InAlWO6 (P-31c, trigonal) was studied in GGA-PBEsol, where its static k value equals 22.9.
Within PBEsol+D3(BJ), Fr2PdH6 (Fm-3m, cubic) (at 3 gigapascals) is found to have a static k value of 5.5.
K3ClBr2 (P-3m1, trigonal) was studied in r²SCAN, where its static k value equals 4.8.
Experimentally, BiTaO4 (phase not stated) has a static permittivity of 43.5 (ceramic, at microwave frequency). bismuth orthotantalate (Cmc21, orthorhombic) was studied in GGA-PBEsol, where its static k value equals 109.6.